Simulation summary

Compound; Symmetry; Method; Remark; Magnetic moment [Bohr magnetons per atom]
Zr₁₅SbO₃₂; P1; PBE0; the magnetic order is undecided; 0.0
strontium aluminum tantalum oxide (Sr₄AlTaO₈); Cmmm; r2SCAN; -; 0.0